Simulation summary

1. AgLaC [No. 12]: DFT (r2SCAN) width of the hyperbolic region 0.00 eV, average interband dielectric loss factor ε″ over the 800–2500 nm band 25